Q: What does vdW-DF2 give for YAgSe2 in P2/m (remark: doubtful: it includes the strain energy of another functional's geometry)?
A: The formation enthalpy is -1.3 eV per atom.

Q: What does PBEsol give for tetragonal MoAl3Cu2 in P4/mmm?
A: The formation enthalpy is -0.1 eV per atom.

Q: What does PET-OMAD-S (machine-learned potential) give for tetragonal Ti2TaAl5 in I4/mmm?
A: The formation enthalpy is -0.3 eV per atom.

Task: estimate the HSE06 result for Ac2SH4 in R-3m (remark: doubtful: it includes the strain energy of another functional's geometry).
Answer: formation enthalpy -1.1 eV per atom

Q: What does r²SCAN give for orthorhombic GaAl3N3P in Amm2?
A: The formation enthalpy is -1.0 eV per atom.

Task: estimate the MS-B86bl result for trigonal Si6GeSn5 in P3m1 (remark: doubtful: it includes the strain energy of another functional's geometry).
Answer: formation enthalpy 0.2 eV per atom

Task: estimate the r2SCAN+rVV10 result for trigonal Ba2H2O2ClBr in P3m1 (remark: doubtful: it includes the strain energy of another functional's geometry).
Answer: formation enthalpy -2.3 eV per atom

Task: estimate the LDA result for rhombohedral TaNbCo3Ag in R3m.
Answer: formation enthalpy 0.1 eV per atom

Q: What does LDA give for monoclinic Hg8S6TeSe in Pm?
A: The formation enthalpy is -0.2 eV per atom.

Q: What does r²SCAN give for rhombohedral Ga4AlAs5 in R3m?
A: The formation enthalpy is -0.5 eV per atom.

Task: estimate the r²SCAN result for La2ZnSn in Pmm2.
Answer: formation enthalpy -0.6 eV per atom

Task: estimate the revTPSS result for hexagonal ZrWGe in P-62m (remark: doubtful: it includes the strain energy of another functional's geometry).
Answer: formation enthalpy -0.5 eV per atom

Task: estimate the MACE-MPA-0 (machine-learned potential) result for tetragonal PtNi2Ga in I-4m2.
Answer: formation enthalpy -0.4 eV per atom

Q: What does PBEsol+D3(BJ) give for Na5BrI4 in I4/mmm?
A: The formation enthalpy is -1.8 eV per atom.

Q: What does PBEsol give for cubic HfVW2 in F-43m?
A: The formation enthalpy is 0.1 eV per atom.

Q: What does PBEsol give for Hf2ZrRh in P4/mmm?
A: The formation enthalpy is -0.4 eV per atom.

Q: What does HSE06 give for tetragonal FeAlGe in P4/nmm?
A: The formation enthalpy is 0.1 eV per atom.

Q: What does PBEsol give for rhombohedral Ga7NSb6 in R3m?
A: The formation enthalpy is 0.0 eV per atom.

Q: What does r²SCAN give for tetragonal Y2SiS in P4/mmm?
A: The formation enthalpy is -1.6 eV per atom.

Q: What does PBEsol give for tetragonal Ta2Mo5 in I4/mmm?
A: The formation enthalpy is -0.1 eV per atom.

Task: estimate the r2SCAN+D3(BJ)-ATM+SOC result for rhombohedral SbAl2B2As5 in R3m (remark: doubtful: it includes the strain energy of another functional's geometry).
Answer: formation enthalpy 0.1 eV per atom

Q: What does BLYP give for monoclinic BeZnPbTe3 in Cc (remark: doubtful: it includes the strain energy of another functional's geometry)?
A: The formation enthalpy is -0.4 eV per atom.

Q: What does WC give for monoclinic BaIn4Bi2 in C2/m?
A: The formation enthalpy is -0.3 eV per atom.

Task: estimate the HSE06 result for orthorhombic Ga3AlAsSbP2 in Pmm2.
Answer: formation enthalpy -0.4 eV per atom